Calculated properties

When adsorbed SiI2 on Co/Si-terminated CoSi(100) is calculated with rev-vdW-DF2 (remark: this method missed its lab check; some starts fell apart, so it may be short-lived), the adsorbate binding energy (negative = attractive) is -3.59 eV and the formation energy E_f with respect to gaseous HI, SiH4 and H2 is -3.68 eV.
When the splitting of a free WCl4 molecule into neutral WCl3 and Cl fragments is calculated with ωB97M-V//ωB97X-D3(BJ) (remark: not checked against measurements), the bond dissociation energy at 0 K is 3.80 eV.
We ran HSE06 hybrid DFT on interstitial Ni in ScAl7N8 [Cm] (an ordered alloy) (remark: a lower state may be missing; less sure for a partly filled d or f shell; a charge may not be stable; the host's gap may be too narrow; this method missed its lab check) and found that its (1-/2-) charge transition level above the VBM is 5.31 eV and its (1-/2-) charge transition level below the CBM is 0.07 eV.
When gaseous Si(NEt2)(OMe)3⁺ (doublet, cation of: (diethylamino)trimethoxysilane) is calculated with ωB97X-D3(BJ), the charge on the Si atom from Hirshfeld population analysis (HPA) is 0.59 e, the total Hirshfeld charge of the N(C2H5)2 fragment is 0.58 e, the Hirshfeld charge on each methoxy ligand is -0.06 e, the unpaired spin population on silicon from Hirshfeld analysis is 0.03, the sum of Hirshfeld atomic spin populations over the diethylamido ligand is 0.93 and the ρ_spin(Hirshfeld) per OMe ligand is 0.02.
We ran CCSD(T) with measured sublimation enthalpies on the balanced reaction TaCl5(g) + 5 Al(CH3)3(g) ⟶ Ta(s) + 5 CH3(g) + 5 Al(CH3)2Cl(g) and found that its Δ_rH(298 K) is 5.80 eV.
We ran ωB97M(2)//PBE0-D3(BJ) on the gas-phase reaction Zn(CF3)Cl → Zn(CF3) + Cl and found that its BDE at 298 K is 440.6 kJ/mol.
We ran optB88-vdW//rev-vdW-DF2 on the reaction CH3CH(CH2)OH* → CH3C(CH2)OH* + H* on Ni(111) (remark: not checked against measurements) and found that its energy of reaction with all species adsorbed separately is -0.25 eV.
We ran PBE0-D3(BJ)/SMD//B3LYP-D4 on HF-mediated water attack that cleaves the Si–O bond of Si(CH3)(OH)2-OSiH3 (a molecular model of a low-κ organosilicate) in aqueous solution (3 additional explicit water molecules, 1 M etchant, direct pathway without adduct formation) (remark: this method missed its lab check) and found that its effective activation Gibbs energy at 25 °C (maximum rise above the lowest preceding minimum, reactants included) is 92.9 kJ/mol and its base-10 logarithm of the per-bond Eyring rate in s⁻¹ at 25 °C and an etchant concentration of 1 mol L⁻¹ is -3.5.
We ran RPBE//r²SCAN+rVV10 on the ligand transfer Cl* + Al(CH3)3 → CH3* + AlCl(CH3)2, which hands CH3 to a top Zn atom (originally bonded to 4 Cl) on (100) surface of δ-ZnCl2 (simulation cell with a 1.82 nm² cross-section parallel to the surface) (remark: not checked against measurements) and found that its adsorption energy before reaction (negative if bound) is 0.21 eV, its energy of reaction between the separated reactants and the separated products is 0.31 eV, its reaction energy from the separated reactants to the adsorbed products, before desorption is 0.97 eV, its energy to desorb the gaseous product is -0.66 eV and its reaction energy ΔE = E(separated products) − E(separated reactants), lowest-energy surface structure found is 0.29 eV.
When HfO2:Sc (18.8 cat%) in the monoclinic P21/c phase with compensating V_O on 4.69% of sites (zero external stress, random alloy modelled by one Hf26Sc6O61 SQS) is calculated with DFT (PBEsol), the one third of the trace of the static dielectric tensor at fixed strain is 17.4, the smallest principal component of the clamped static dielectric tensor is 15.0, the ε_2^S (static, ε_1^S ≤ ε_2^S ≤ ε_3^S, principal values) is 17.9 and the largest principal static dielectric constant at fixed strain is 19.3.
We ran DFT (PBEsol) on the band of the Si-H stretch of SiH2 bonded to Cl and Si (2 modes per cell) at the reacting site after the step SiH3Cl(g) → SiH2Cl* + H* (at the two atoms of one dimer (bare Si and bare Si)) on clean Si(001)-(2×1) surface (cell covering 2.4 square nanometres) (remark: not checked against measurements; the product may have lower forms) and found that its infrared intensity per cell for polarization perpendicular to the surface is 21 km/mol.
When gaseous MoCl4(OH)⁺ (singlet, cation of: tetrachloro(hydroxo)molybdenum) is calculated with ωB97X-D3(BJ), the charge on the Mo atom from Hirshfeld population analysis (HPA) is 0.86 e, the lowest net atomic charge on Cl from Hirshfeld population analysis is -0.04 e, the max. Hirshfeld charge on one Cl atom is 0.07 e and the net Hirshfeld charge of the hydroxide ligand is 0.04 e.